Simulation summary

SiI<sub>3</sub>* → SiI<sub>2</sub>* + I* on the Si-terminated CoSi<sub>2</sub>(111) surface | r2SCAN+rVV10//rev-vdW-DF2 (remark: the same calculation in rev-vdW-DF2 missed its lab check; the top lies below the separated reactants or products) | activation barrier from the adsorbed reactant -0.03 eV
reaction Sc(cyclo[CCHCHCHCH])Cp2* → ScCp2* + cyclo[CCHCHCHCH]* on Al/Sc-terminated Al3Sc(111) | optB88-vdW//rev-vdW-DF2 (remark: this method puts whole depositions too far uphill; the surface itself rearranges) | reaction energy (each species adsorbed separately) 0.25 eV